Simulation summary

ThIrSb (F-43m); r²SCAN+rVV10; first-neighbor distance r(Ir–Sb): 2.91 Å; first-neighbor distance r(Th–Ir): 2.91 Å
TlCu2(SeO3)2 (P-1); DFT-r2SCAN; first-neighbor distance r(Se–O): 1.69 Å; first-neighbor distance r(Cu–O): 1.97 Å; first-neighbor distance r(Tl–O): 2.75 Å
Ta2NbIr (P42/mmc); DFT-r2SCAN; Nb–Nb nearest-neighbor distance: 2.55 Å; Ta–Ta nearest-neighbor distance: 2.57 Å; first-neighbor distance r(Ta–Ir): 2.86 Å
Li2ZnGeBr6 (P1); r²SCAN+rVV10; first-neighbor distance r(Zn–Br): 2.36 Å; first-neighbor distance r(Li–Br): 2.50 Å; first-neighbor distance r(Ge–Br): 2.57 Å
Ba2Pd6CuP (R-3m); DFT-r2SCAN; first-neighbor distance r(Pd–P): 2.36 Å; first-neighbor distance r(Pd–Cu): 2.48 Å; first-neighbor distance r(Ba–Pd): 3.16 Å
SbOF (P21/m); r²SCAN+rVV10; first-neighbor distance r(Sb–F): 1.96 Å; first-neighbor distance r(Sb–O): 2.00 Å
ScMn6GaSn5 (P-6m2); DFT-r2SCAN; first-neighbor distance r(Mn–Ga): 2.66 Å; first-neighbor distance r(Mn–Sn): 2.69 Å; first-neighbor distance r(Sc–Sn): 2.95 Å
MoO(OH) (P21/m); r²SCAN+U+rVV10; first-neighbor distance r(O–H): 1.04 Å; first-neighbor distance r(Mo–O): 2.11 Å